Computed values

crystal  space group  system  method  result
Sc5Mn4Cu  P4/mmm  -  SevenNet-0 (machine-learned potential)  volume per atom 16.4 Å3/atom
HfZr2Ag  P4/mmm  -2% biaxial strain in the (110) plane  OFR2  calculated bandgap energy 0.00 eV